crystal; symmetry; case; theory; monolayer ionization potential [eV]; vacuum potential step across an isolated monolayer [eV]; theoretical band gap increase from bulk to freestanding monolayer [eV]; isolated-layer net areal moment density m/A [μB per nm²]; exfoliation energy per unit area [meV/Å²]
1T-RhTe2; -; orbitals: Rh Te; r2SCAN+rVV10; 5.20; 0.00; 0.00; 0; 44.7
Ta2PdS6; C2/m; -; r2SCAN+rVV10; 5.69; 0.00; 0.00; 0; 22.4